We ran r2SCAN-D4//ωB97X-D3(BJ) on the gas-phase dissociative ionization e⁻ + InMe(NCO) → InMe⁺ + NCO + 2 e⁻ (remark: not checked against measurements) and found that its thermochemical threshold energy at 0 K is 9.97 eV.